Calculated properties

[HSE] CsTaF6 (space group R-3, No. 148): theoretical minimum direct band gap = 8.73 eV
[r²SCAN] La3AgSiS7 (space group P6_3, No. 173): largest squared coupling factor of the longitudinal thickness mode = 0.9 %, maximum longitudinal piezoelectric strain coefficient = 7.2 pC/N, largest e33 over all crystal orientations = 0.39 C/m2, maximum effective transverse piezoelectric coefficient e31,f = 0.52 C/m2, largest g33 over all crystal orientations = 49.4 mV m/N, max. harvester FoM e31,f²/ε = 1.9 GPa